1. melt-quenched amorphous (SiO2)0.579(MgO)0.328(Al2O3)0.093: r²SCAN+rVV10 (remark: a learned potential made the glass) density 2.669 g/cm³, Young's modulus 88.4 GPa, mean coordination of the cations 4.26, mean bond length 1.785 Å, formation energy -3.01 eV/atom
2. melt-quenched amorphous (La2O3)0.536(Ta2O5)0.282(ZrO2)0.091(TeO2)0.091: r²SCAN+rVV10 (remark: a learned potential made the glass) density 6.824 g/cm³, Young's modulus 87.1 GPa, mean coordination of the cations 6.59, mean bond length 2.321 Å, formation energy -3.43 eV/atom
3. amorphous Ge23As21S30Se26: r²SCAN+rVV10 (remark: a learned potential made the glass) density 3.721 g/cm³, Young's modulus 18.9 GPa, mean coordination 2.67, mean bond length 2.343 Å, formation energy -0.160 eV/atom
4. amorphous Hf78La12Lu10 oxide: r²SCAN+rVV10 (remark: a learned potential made the glass) density 8.927 g/cm³, Young's modulus 127 GPa, mean coordination of the cations 6.42, mean bond length 2.175 Å, formation energy -3.75 eV/atom
5. melt-quenched amorphous (Al2O3)0.36(SiO2)0.4(Y2O3)0.2(B2O3)0.04: r²SCAN+rVV10 (remark: a learned potential made the glass) density 3.448 g/cm³, Young's modulus 106 GPa, mean coordination of the cations 4.78, mean bond length 1.923 Å, formation energy -3.29 eV/atom
6. melt-quenched amorphous Ge18Si6Se76 (at.%): a learned potential density 3.737 g/cm³, number density 30.10 atoms/nm³, mean coordination 2.483
7. melt-quenched amorphous (Nb2O5)0.286(HfO2)0.429(La2O3)0.143(TiO2)0.143: r²SCAN+rVV10 (remark: a learned potential made the glass) density 6.217 g/cm³, Young's modulus 96.2 GPa, mean coordination of the cations 6.28, mean bond length 2.141 Å, formation energy -3.35 eV/atom
8. amorphous Si oxynitride with 30% N: r²SCAN+rVV10 (remark: a learned potential made the glass) density 2.453 g/cm³, Young's modulus 110 GPa, mean coordination of the cations 3.98, mean bond length 1.663 Å, formation energy -2.28 eV/atom